Compound	Symmetry	System	Method	Electron affinity [eV]
PbS$_{2}$Sn	C2/m	(010) surface plane, 8.2-Å-thick slab	HSE06	3.1
PtS$_{2}$	P6$_{3}$mc	two-dimensional structure, layer count 1	sX-LDA	4.8